Computed values

HSE06 gives Y4Au3Li (space group P4/mmm) (-2.4% (001) biaxial strain) an electronic DOS in a window of about ±0.2 eV centered on the Fermi energy of 0.464 states/eV per atom, a total energy per atom referenced to zero strain of 12.65 meV/atom and a mean in-plane normal stress in the tension-positive convention of -3.478 GPa.

r2SCAN+D3(BJ)-ATM gives BaSrCa2O4 (space group P4/mmm) an average electron effective mass of 0.55 m0.

GLLB-SC gives rutile germania (+2% (110) biaxial strain) a calculated band gap E_g of 2.98 eV. As measured, unstrained GeO2 (rutile, P42/mnm) has a band gap of 4.68 eV.

PBEsol predicts that W2TaVC4 (space group R-3m) has an average volume per atom of 10.1 A^3/atom.

HSE06 gives InRu2Al3 (space group P4/mmm) a ΔE_f of -0.58 eV atom⁻¹.

HSE06 predicts that PtCd5 (space group P-62m) has an electronic DOS in a window of about ±0.2 eV centered on the Fermi energy of 0.252 states/eV per atom.

r²SCAN predicts that rock-salt HfN (space group Fm-3m) (+3.6% shear strain between [110] and [001]) (remark: without LO-TO splitting) has a maximum zone-center phonon frequency (no LO-TO splitting) of 496 cm⁻¹.

HSE06 gives Zn2SiO4-III (space group Pnma) (-1% biaxial strain in the (010) plane) a calculated E_g^dir of 4.714 eV. In the lab, unstrained Zn2SiO4 (willemite, R-3) shows a band gap of 5.4 eV.